DFT results

Q: What does r²SCAN give for a neutral missing Sr atom in orthorhombic Sr2BN2F [Pnma] (site 4c at 0.18 0.25 0.52, Sr-rich)?
A: The formation energy is 6.65 eV.